Computed values

With r²SCAN, we obtain for Ti₂CuSi₄ (Cmcm, orthorhombic) a formation energy of -0.49 eV per atom. Calculations on Ba₂ZrS₄ (I4/mmm, tetragonal) with diffusion Monte Carlo on cohesion (with LDA's fixed nodes, against r²SCAN) yield a correction by diffusion Monte Carlo to the cohesive energy of 0.01 eV per atom. With HSE, we obtain for KBa₂IO₆ (Fm-3m, cubic) a calculated band gap of 4.97 eV. Calculations on TbCoGa4Ge (P4/mmm) with r²SCAN yield a bulk modulus of 96 GPa. With r²SCAN, we obtain for KSi₃As₃ (Pbam, orthorhombic) a magnetic moment of 0.00 μB per atom. With r²SCAN, we obtain for MgTeO₄ (P2₁/c, monoclinic) a formation energy of -1.77 eV per atom. With r²SCAN, we obtain for PoO2 (Fm-3m) a shear modulus of 83 GPa and a Young's modulus of 217 GPa. Calculations on SrGaSn (P6₃/mmc, hexagonal) with r²SCAN yield a shear modulus of 30 GPa and a Young's modulus of 74 GPa. With r²SCAN, we obtain for B31 RhSi a magnetic moment of 0.00 μB per atom. With r²SCAN+rVV10, we obtain for rhombohedral BiAlO₃ (R3c, rhombohedral) a density of 8.59 g/cm³, an energy above competing phases of 29 meV/atom and a cohesive energy of 5.29 eV/atom. When it is measured, the density is 8.201 g/cm³ (perovskite, from unit-cell volume). Calculations on BaSbF₅ (Pbcm, orthorhombic) with r²SCAN yield a bulk modulus of 30 GPa. Calculations on Ti₄MoC₅ (C2/m, monoclinic) with r²SCAN yield a magnetic moment of 0.00 μB per atom. Calculations on ordered PbTe₀.₅S₀.₅ (R-3m, rhombohedral) with r²SCAN yield a calculated band gap of 0.88 eV. Calculations on the (112) surface of Fe3Pd8 (C2/m) with r²SCAN yield a surface energy of 1.75 J/m². Calculations on CaSbS₂Br(101) (C2/m, monoclinic) with r²SCAN+rVV10 yield a surface energy of 0.31 J/m². With HSE, we obtain for β-Na₃AlF₆ (Immm, orthorhombic) a calculated least direct gap of 8.32 eV. Calculations on chalcopyrite AgAlTe₂ with AFQMC on cohesion (against r²SCAN+rVV10) yield a correction by AFQMC to the cohesive energy of -0.12 eV per atom. With r²SCAN+rVV10, we obtain for F (Cmce) a volume of 13.1 Å³ per atom. With r²SCAN+U, we obtain for Mg₅VO₆ (C2/m, monoclinic) a density of 3.93 g/cm³ and an energy above competing phases of 10 meV/atom. Calculations on Li₂Sc(HPO₄)(PO₄) (P2₁, monoclinic) with HSE yield a calculated least direct gap of 7.01 eV. With r²SCAN+rVV10, we obtain for Mg₂HgZn₂Se₅ (I-4m2, tetragonal) a formation energy of -0.94 eV per atom. Calculations on Sr₃Ti₂O₆(101) (I4/mmm, tetragonal) with r²SCAN yield a work function of 1.81 eV. With r²SCAN, we obtain for Ba₅B₄TeO₁₄ (P4/mnc, tetragonal) a shear modulus of 34 GPa and a Young's modulus of 89 GPa. With HSE, we obtain for ordered Mg₀.₂₅Zn₀.₇₅S (P-43m, cubic) a volume of 20.6 Å³ per atom. Calculations on NbV₂O₆ (P1, triclinic) with r²SCAN+U yield a bulk modulus of 150 GPa. Calculations on Sr3PN (Pm-3m) with AFQMC on cohesion (with the RPA's size correction) yield a cohesive energy by AFQMC of 3.573 eV per atom and a share of the cohesive energy that comes from correlation of 48 %. Calculations on fluorite-type PtIn₂ (compare: mixture) with DFT-LDA yield a calculated band gap in LDA of 0.00 eV. Calculations on ordered Hf₀.₇₅Ti₀.₂₅C (Cmmm, orthorhombic) with r²SCAN yield a bulk modulus of 246 GPa. With the RPA on formation and cohesion (on r²SCAN's orbitals), we obtain for YFe6Ga6 (Immm) a cohesive energy by the RPA of 3.87 eV per atom and a formation energy by the RPA of -0.341 eV per atom. With the RPA on the bulk modulus (on r²SCAN's orbitals), we obtain for Ta₂BC (Cmcm, orthorhombic) a bulk modulus by the RPA of 301 GPa. Calculations on wurtzite AlN (P63mc) with r²SCAN+rVV10 yield a shear modulus of 132 GPa and a Young's modulus of 328 GPa. In experiments on AlN (P63mc), the shear modulus is 131 GPa and the Young's modulus is 310 GPa (ceramic, 99.8% pure). With HSE, we obtain for chalcopyrite BeSiAs₂ (I-42d, tetragonal) a calculated least direct gap of 1.66 eV and a calculated band gap with spin-orbit coupling of 1.55 eV.